First-principles data

Sr2MgS3 (space group P-3m1), (10-10) face, 3.5 Å film | r²SCAN | electron affinity: 2.5 eV
SrAg2Te2 (space group P-3m1) | PBEsol | calculated band gap: 0.8 eV